Within revTPSS, Al2LuO6Y in P-3m1, trigonal (uniaxial strain ε = -1% along [1-100]) is found to have a volume per atom of 11.4 Å³/atom.
Within PBEsol, PbSiGe6 in I-4 is found to have a volume per atom of 24.4 Å³/atom.
Within HSE06, GeH2Sr3 in Cmcm, orthorhombic is found to have a volume per atom of 25.6 Å³/atom.
AuSnZr6 in Pm-3, cubic was studied in WC, where its volume per atom equals 20.8 Å³/atom.